Computed values

Within DFT (PBEsol), Ru2TaTi (Fm-3m, no. 225) is found to have an average volume per atom of 15 Å3/atom. Within PET-OMAD-S (machine-learned potential), neutral Zn(S) (site 5 of 6) in Zn7HgS6Se2 (Cm, no. 8) (32-atom host supercell, chemical potentials taken from the elemental phases) is found to have an E_form of 4.3 eV. AgW4 (I4/mmm, no. 139) was studied in DFT (PBEsol), where its a equals 3.224 Å, its c-axis lattice parameter equals 15.38 Å, its ρ_calc equals 17.52 g/cc, its average nearest-neighbor distance equals 2.698 Å and its shortest nearest-neighbor distance equals 2.671 Å. Within PBE+D4, a (010)-oriented Bi3SbS2Te4 surface (Cm, no. 8) (slab thickness = 6.3 Å) is found to have an ionization potential of 4.9 eV. The (110) surface of MgZnO2 (P4/mmm) (8.6 Å film) was studied in HSE06 hybrid DFT, where its conduction band minimum below the vacuum level equals 2.9 eV. Within DFT (PBE), vanadium at the Ti position in MAX-phase Ti2CGe (1-in-16 replacement) (remark: doubtful) is found to have a substitution energy E_sub of 0.7 eV. Within DFT (PBE), the (010) surface of AlB2N3 (Cm) (6.6 Å film) is found to have a conduction band minimum below the vacuum level of 2.8 eV. Within AM05, SnGe4SeTe4 (Cm, no. 8) is found to have a calculated widest gap in the density of states around EF of 0.368 eV and a calculated E_gap (HOMO-LUMO) of 0.368 eV. Zr(Ti) in TaTiC2 (R-3m, no. 166) (1-in-7 replacement) was studied in DFT (PBE), where its density of electronic states g(E) within roughly 0.4 eV on either side of the Fermi level equals 0.290 states/eV per atom. Within HSE06@PBE, ZrHf3SSe7 (Cm, no. 8) is found to have a calculated band-gap energy of 1.0 eV. Zn(Ag) in Bi2AgIrLu2 (R3m, no. 160) (1-in-4 replacement) was studied in DFT (PBE), where its density of electronic states g(E) within roughly 0.4 eV on either side of the Fermi level equals 0.211 states/eV per atom. Within DFT-LDA, a (100)-oriented ordered SnS0.5Se0.5 surface (Pmn21, no. 31) (slab thickness = 6.2 Å) is found to have an ionization potential of 5.2 eV. Within DFT (PBEsol), In4CuMgS8 (F-43m, no. 216) is found to have an E_f of -0.6 eV/atom. The (11-20) surface of InGaSb2 (P3m1) (8.9 Å film) was studied in DFT (PBE), where its ionization potential equals 4.8 eV. a (110)-oriented B3 zinc monoxide surface (slab thickness = 9.8 Å) was studied in rigid-ion Morse (force field), where its surface formation energy equals 1.3 J/m2. In the lab, SiO2 (P6322) shows a = 5.01 Å (β-tridymite (intermediate)). SiO2 (silicon(IV) oxide) (P6322, no. 182) was studied in DFT (PBEsol), where its a equals 5.078 Å and its c-axis lattice parameter equals 8.602 Å.